First-principles data

[DD-PBE0] oxygen interstitial in melt-quenched amorphous InGaZnO4 (3 K/ps), peroxide site, bond lengths at q = 0: O(1)–Zn 2.05 Å, O(1)–In 2.24 and 2.26 Å, O(2)–In 2.13 and 2.17 Å (remark: a learned potential made the glass; not checked against measurements, and a related check on crystals missed; a single hole may be bound too weakly; one site in one model; includes a lasting rearrangement of the glass): effective U of the defect = -1.09 eV
[HSE06] near-interface C dangling bond with three Si back-bonds at SiO2 on both polar faces of 4H-SiC, in model 4, depth 0.9 Å in the 4H-SiC, SiO2 on C-face (000-1), interface 2 (remark: one site in one model; this method failed its lab check): effective electron correlation energy, U_eff, of the defect in charge state 0 = 1.89 eV